## C15 Ir$_2$Sr(311), half a plane of Ir termination above Sr
r²SCAN results
mean of the two principal surface stresses (tension positive): 1.2 N/m

## Ga$_4$Mn (Im$\bar{3}$m, no. 229), Sn as a dilute alloying solute
r²SCAN results
remark: it replaces Ga
solution energy referenced to the solute chemical potential at saturation: 0.59 eV
solute relaxation volume: 8.7 Å³ per solute atom

## CdHg$_3$S$_4$ (Pmn2$_1$, no. 31), mercury-on-cadmium antisite defect
HSE results
remark: further charges may be stable
E(2+/0) - E$_{VBM}$: 0.01 eV
E$_{CBM}$ - E(2+/0): 0.88 eV

## Ir$_5$CoMg$_2$B$_2$(001) (P4/mbm, no. 127), half a plane of Mg$_2$CoB$_2$ termination above 5 Ir
r²SCAN results
vacuum work function: 4.03 eV